crystal & space group & case & theory & remark & result \\
\hline
HfO$_{2}$ (polar orthorhombic Pca2₁) doped with Mg on 6.25% of the cation sublattice and charge-balanced by vacancies on 3.12% of O sites & - & Hf$_{30}$Mg$_{2}$O$_{62}$ SQS supercell, one configuration, matched to the polar phase's (111) plane at +2% biaxial strain, own lowest-energy orientation & r²SCAN & not checked against measurements & calculated energy band gap (counting any defect levels) 4.53 eV \\
N(CH$_{3}$)$_{2}$-covered Al/Cu-terminated η2-CuAl(001) surface (axes b < c < a) & - & supercell area of 1.23 nm² & r²SCAN+rVV10//rev-vdW-DF2 & not checked against measurements; the surface itself rearranges & average formation energy per adsorbate at a coverage of 2.4 nm⁻², relative to gas-phase CH$_{4}$, NH$_{3}$ and H$_{2}$ 1.04 eV; average formation energy per adsorbate at a coverage of 3.2 nm⁻², relative to gas-phase CH$_{4}$, NH$_{3}$ and H$_{2}$ 1.13 eV; average formation energy per adsorbate at a coverage of 4.1 nm⁻², relative to gas-phase CH$_{4}$, NH$_{3}$ and H$_{2}$ 1.22 eV; average formation energy per adsorbate at a coverage of 4.9 nm⁻², relative to gas-phase CH$_{4}$, NH$_{3}$ and H$_{2}$ 1.29 eV \\
vanadium aluminum carbide (V$_{2}$AlC) & No. 194 & Ge diffusion via vacancies, substitutional on the Al site, paired with V_Al & PBEsol on r²SCAN geometries & not checked against measurements; activation energies built on it missed their lab check & in-plane migration barrier, (001) plane 0.85 eV; energy of the highest solute–vacancy exchange transition state above the lowest-energy solute–vacancy pair 0.61 eV \\
Pt substituting for one Ti atom at a depth of 5.1 Å in Si/Ti-terminated Ti$_{5}$Si$_{3}$(0001) & - & - & rev-vdW-DF2 & this method missed its lab check on pure metals & formation energy of substitutional Pt on the Ti site (referenced to the elemental solids) 0.32 eV \\
amorphous In-Ga-Zn-O (In:Ga:Zn = 10:1:1) & - & O atom (bonded to 3 In and 1 Zn; 3.32 Å from the defect) at an O vacancy holding two H (charge +2; as one H on metal and a hydroxyl; the missing O was bonded to 2 Ga and 1 Zn; nearest metals Ga at 1.8 Å, Zn at 1.9 Å, Ga at 2.8 Å, Ga at 3.2 Å and In at 3.5 Å) & LAK on r²SCAN geometries & such values missed their lab check; a learned potential made the glass & electric quadrupole coupling constant C_Q of the O-17 nucleus 2.47 MHz \\
Q³ α-cristobalite SiO$_{2}$(101) surface (4.9 SiOH nm⁻²) & - & band of the Si-O stretch of O bonded to Mo and Si (one mode per cell) at the reacting site after the step O-MoOCl3* + H2O → O-MoOCl2(OH)* + HCl (earlier: MoOCl4 binds at O-H and loses Cl as HCl), 1.6 nm² surface cell & PBEsol & not checked against measurements; the product may have lower forms; rough, from few k-points & IR intensity per cell summed over both in-plane directions 240 km/mol \\
O-deficient, Nd-doped monoclinic HfO$_{2}$ (P21/c), 6.25% of cation sites holding Nd and 1.56% of O sites empty for charge neutrality & - & Hf$_{30}$Nd$_{2}$O$_{63}$ SQS supercell, one configuration, matched to the polar phase's (111) plane at +2% biaxial strain, own lowest-energy orientation & HSE06 on r²SCAN+rVV10 geometries & not checked against measurements; 4f levels left out & ΔE$_{HOMO}$ relative to the polar Pca2_1 film, aligned at the anions -0.13 eV; CBM relative to the polar Pca21 film's CBM, anion-aligned -0.03 eV \\
monoclinic hafnia & - & $\mathrm{S_{O}}$–$\mathrm{Ti_{Hf}}$ center, charge +1, spin 1/2, on the O site with 3 Hf at a mean 2.08 Å, about C1 symmetry, nucleus: Hf with 6 O at 2.03 to 2.21 Å and 1 S at 2.87 Å, 2.87 Å from the atom with the most spin & PBEsol on HSE06 geometries & this charge is never the stable one; the isotropic part lacks core polarization & A$_{iso}$(¹⁷⁷Hf) 11.5 MHz; ¹⁷⁷Hf dipolar HFC A$_{dip}$ (A∥ = A$_{iso}$ + 2A_dip) 3.90 MHz \\